DFT results

LuHgF5 (space group C2/c); PBE0, of the electrons alone, at long wavelengths; Δn: 0.047; refractive index n: 1.484